Calculated properties

With revPBE, we obtain for Be2GaTi3 [P-3m1, no. 164] (remark: doubtful: it includes the strain energy of another functional's geometry) a BeTi–GaTi mixing energy (Pm-3m endmembers as reference) of 8.440 meV/atom.
With GGA-PBEsol, we obtain for a neutral oxygen vacancy (site 6 of 8) in NaV3O8 [P2_1/m, no. 11] (48-atom cell) an average displacement of first-nearest-neighbor atoms away from the defect site of 0.528 Å and a largest displacement of a host atom of 0.531 Å.
Calculations on the CuPt-ordered InP0.5As0.5(11-20) surface (8.4 Å film) with HSE yield a theoretical E_g of 1.78 eV.
Calculations on the ordered Ge0.5Si0.5O2(010) surface [P2_1/c, no. 14] (6.6 Å film) with r²SCAN yield a valence band maximum below the vacuum level of 8.91 eV.
With GGA-PBE, we obtain for Ga2Al2NAsP2 [Pm, no. 6] (remark: doubtful) a mean density of states in a window of roughly ±0.4 eV centred on E_F of 0.086 states/eV per atom.
With PBE+D3(BJ), we obtain for a two-dimensional (2D) nanosheet of ordered In0.5Ga0.5S0.5Se0.5 [Cm, no. 8] (2 layers) (remark: doubtful) an E_vac − E_CBM of 4.23 eV.
Calculations on magnesium replacing lithium in LiC [Immm, no. 71] (under -1.5% of biaxial strain in the (100) plane, 25% Mg) with GGA-PBE yield an a of 3.554 Å, a b of 4.757 Å, a unit-cell parameter c of 5.286 Å, an average bond length at the dopant site (2 nearest neighbors) of 2.169 Å and a volume change per atom of -3.128 %.
With GGA-PBE, we obtain for the (10-10) surface of MgS [P63mc] (3.5 Å film) an E_vac − E_CBM of 3.59 eV.
Calculations on AuCd-type MoIr with r²SCAN yield a mean density of states in a window of roughly ±0.2 eV centred on E_F of 0.661 states/eV per atom and an average v_F of 5.884 10⁵ m/s.
With r²SCAN, we obtain for a neutral niobium-on-vanadium antisite defect in VNbC2 [P-6m2, no. 187] (36-atom cell) a mean density of states in a window of roughly ±0.4 eV centred on E_F of 0.538 states/eV per atom, a spin polarisation near the Fermi level of 10.62 % and a largest single-site spin moment (m_max) of 0.641 Bohr magnetons.
With GGA-PBEsol, we obtain for the (001) surface of TaW2 [Fmmm] (13.5 Å film) a mean density of states in a window of roughly ±0.2 eV centred on E_F of 0.604 states/eV per atom.
Calculations on Tl2SnF6 [P-3m1, no. 164] with GGA-PBE yield a V/N of 18.4 Å³/atom.
With SevenNet-l3i5 (machine-learned potential), we obtain for Pt7Au [Fm-3m, no. 225] a formation energy of 0.03 eV atom⁻¹.
With LDA, we obtain for Si substituting for Sb in In3P2Sb [P3m1] (1 in 4) (remark: doubtful: it includes the strain energy of another functional's geometry) a substitution energy of 0.65 eV.
With HSE06@PBE, we obtain for the 4H-SiC(10-10) surface (5.3 Å film, hydrogen-capped) an E_vac − E_CBM of 1.52 eV.
With PET-MAD-S 1.6 (machine-learned potential), we obtain for a neutral Nb-on-Ti antisite in ZrTiNbN3 [I4mm] (under -1% of biaxial strain in the (001) plane, 30-atom cell, from the pure elements) a ΔE_f of 1.42 eV.